Calculated properties

| Formula | Symmetry | Functional | Result |
|---|---|---|---|
| tetragonal ScNbAs | P4/nmm, No. 129 | r2SCAN | nearest neighbours (Nb–Nb) 2.72 Å; nearest neighbours (Nb–As) 2.76 Å; nearest neighbours (Sc–As) 2.78 Å |
| tetragonal Ni₂Rh₄Sn₂B | I4/mmm, No. 139 | r2SCAN | nearest neighbours (Ni–B) 1.97 Å; nearest neighbours (Rh–B) 2.04 Å; nearest neighbours (Rh–Sn) 2.76 Å |
| tetragonal Ba₂CdZnAs₂F₂ | P-4m2, No. 115 | r2SCAN | nearest neighbours (Ba–F) 2.64 Å; nearest neighbours (Cd–As) 2.69 Å; nearest neighbours (Zn–As) 2.69 Å |
| monoclinic LaAg₃Au | P2₁/m, No. 11 | r2SCAN | nearest neighbours (Ag–Au) 2.77 Å; nearest neighbours (Ag–Ag) 2.78 Å; nearest neighbours (La–Au) 3.16 Å |